First-principles data

| Compound | Symmetry | Theory | Net moment [μB/atom] |
|---|---|---|---|
| Co1 Fe1 In1 O4 | R3m | r²SCAN+U | 0.00 |
| Cu1 O6 W2 | Pmma | r²SCAN | 0.00 |
| bismuth phosphate (BiPO4) | P213 | r²SCAN | 0.00 |
| Hf3 O8 V2 | P2/c | HSE06 | 0.00 |